{"formula": "the reaction Mo(OH)* → Mo* + OH* on Mo(110)", "xc": "RPBE//rev-vdW-DF2", "activation barrier from the adsorbed reactant [eV]": 0.31}